Calculations on the orthorhombic LaScO₃(100)/orthorhombic SrSnO₃(001) heterojunction with r²SCAN+rVV10 with HSE06 band edges yield a valence offset (film less substrate) of 0.331 eV and a conduction offset (film less substrate) of 2.60 eV.

With r2SCAN meta-GGA, we obtain for V2WC3 (P63/mmc) a formation energy of -0.3 eV per atom.

Calculations on P63/mmc Zr(0001) on F-43m ZnS(110) with r²SCAN+rVV10 (remark: this method failed a lab check: work of separation) yield a work of separation of 2.33 J/m².

With r2SCAN meta-GGA, we obtain for rosiaite-type lead metaantimonate a shear modulus of 48 GPa and a Young's modulus of 124 GPa.

With r²SCAN+rVV10 with HSE06 band edges, we obtain for the trigonal MgI₂(0001)/cubic Li₂S(111) heterojunction a valence offset (film less substrate) of -1.59 eV and a conduction offset (film less substrate) of -1.78 eV.

With r²SCAN+rVV10, we obtain for Fm-3m NaF(100) on P63mc AlN(10-10) a work of separation of 1.24 J/m², a shortest distance across of 1.83 Å and an interface dipole of -3.20 eV.

Calculations on cubic NbC(100) on a tetragonal Sr₄P₂O(001) substrate with r²SCAN+rVV10 yield a shortest distance across of 2.64 Å and an interface dipole of 1.13 eV.

With r²SCAN+rVV10, we obtain for cubic Co₂MnSi(111) on a cubic Li₂S(111) substrate a shortest distance across of 2.23 Å and an interface dipole of 1.97 eV.

Calculations on hexagonal Ti₃Se₄(101̄0) on a cubic BeS(110) substrate with r²SCAN+rVV10 (remark: this method failed a lab check: work of separation) yield a work of separation of 1.15 J/m².

Calculations on P4/nmm PbClF(001) on P4/nmm BiOI(001), fit 2 with r²SCAN+rVV10 with HSE06 band edges yield a valence offset (film less substrate) of -1.24 eV and a conduction offset (film less substrate) of 1.04 eV.

Calculations on Nb₂PS (P6̄m2, no. 187) with r2SCAN meta-GGA yield a mass that the first step takes up as Al of 2.2 %.

With r²SCAN+rVV10 with HSE06 band edges, we obtain for the rock-salt MgO(100)/cubic CuCl(110) heterojunction a valence offset (film less substrate) of -0.380 eV and a conduction offset (film less substrate) of 3.95 eV.

With HSE06 + SOC, we obtain for the InGaSb (In content 18.75%)/Al₀.₂₅Ga₀.₇₅As₀.₃₇₅Sb₀.₆₂₅ heterojunction, strained to AlAs₀.₂₅Sb₀.₇₅ (001) an electron barrier from the first layer into the second of -0.0719 eV, a hole barrier from the first layer into the second of 0.356 eV, a computed first layer's gap of 0.468 eV and a computed second layer's gap of 0.752 eV.

With r²SCAN+rVV10 with HSE06 band edges, we obtain for Pm-3m BaSnO3(110) on Cmc21 BaZnF4(010) a valence offset (film less substrate) of 2.21 eV and a conduction offset (film less substrate) of -2.37 eV.

With r²SCAN+rVV10 with HSE06 band edges, we obtain for the SiO₂(100) (I4̄2d)/α-Bi₂Ti₄O₁₁(100) heterojunction a valence offset (film less substrate) of -1.92 eV and a conduction offset (film less substrate) of 2.35 eV.

With HSE06 + SOC, we obtain for In0.75Ga0.25As/In0.1875Al0.8125As0.6875Sb0.3125 on InP(001) an electron barrier from the first layer into the second of 1.07 eV, a hole barrier from the first layer into the second of 0.105 eV, a computed first layer's gap of 0.448 eV and a computed second layer's gap of 1.62 eV.